β-gallium sesquioxide, defect pair of a magnesium-on-gallium substitution and a chlorine-on-oxygen substitution, charge +1, spin 1/2, on the O site with 3 Ga at a mean 1.91 Å and the Ga site with 6 O at a mean 2.00 Å, about C1 symmetry, nucleus: Cl with 2 Ga at 2.24 to 2.40 Å and 1 Mg at 2.40 Å, part of the defect, 3.14 Å from the atom with the most spin / DD-PBE0 on HSE06 geometries (remark: the isotropic part lacks core polarization) / ³⁵Cl isotropic hyperfine coupling constant -0.94 MHz / axial part b of the chlorine-35 hyperfine interaction (where A∥ = a + 2b) 0.17 MHz